Computed values

r2SCAN+rVV10 run on cubic Pb31 Se32 Sn1 in Pm-3m finished: formation energy = -0.7 eV per atom
r²SCAN run on tetragonal Ga2 Mn1 Ni9 in P4/mmm finished: energy of the cheapest swap of two unlike atoms = 0.12 eV
HSE06 run on cubic Ca3 Cl3 N1 in I4132 finished: calculated band gap = 3.7 eV
r²SCAN run on cubic B6 Co21 Cr2 in Fm-3m finished: largest atomic moment = 2.50 μB, magnetisation = 0.98 T, size of the spin polarisation at Fermi level = 55 %, lead of parallel spins over the best other order = -7 meV per magnetic atom
HSE06 run on monoclinic Ag2 O6 P1 V1 in C2/m finished: calculated band gap = 3.5 eV
HSE06 run on orthorhombic O6 Ta1 Tb1 Ti1 in Pna21 (remark: 4f moments left out) finished: magnetic moment = 0.0 μB per atom
r²SCAN run on triclinic Li1 O8 Sm1 W2 in P-1 finished: volume = 13 Å³ per atom
r2SCAN+rVV10 run on K3GdBr3Cl3 in P21 finished: volume = 33 Å³ per atom